First-principles data

tetragonal CoPtNi2Si4 (space group I4mm), I4mm configuration, 20% heteroatomic pairs; HSE06 hybrid DFT (remark: doubtful: it includes the strain energy of another functional's geometry); E_rel (reference: I4mm ordering, 100% unlike pairs): 2.057 meV per atom